Simulation summary

Within RPBE, Mo-for-Ir substitution at the Σ5 (310)[001] symmetric tilt grain boundary in IrAl of CsCl type (1 solute atom per 0.85 nm²) (remark: not checked against measurements) is found to have a segregation energy from a substitutional site in bulk IrAl (negative if bound) (most stable site) of 0.03 eV.
the IrAl(110)/O-terminated α-quartz SiO₂(0001) coincidence interface with S substituted on Ir sites (Γ = 1/1.27 atoms/nm², 10:6 interface supercell, twisted by 0°, SiO₂ lattice strained 1.4% and -0.6%) was studied in DFT (r2SCAN) (remark: not checked against measurements; an idealized interface, with no sites tried inside the SiO2; the partner has distorted; the host has moments that may be an artifact; the solute relaxes over 1 Å off that site), where its segregation energy from a substitutional site in bulk IrAl (negative if bound) (most stable site) equals -4.76 eV.